Task: estimate the SevenNet-0 (machine-learned potential) result for trigonal Ni2Ga2Ge (P-3m1).
Answer: bulk modulus B_0 127 GPa

Task: estimate the HSE06 result for CuRh3 (I4/mmm).
Answer: bulk modulus B_0 247 GPa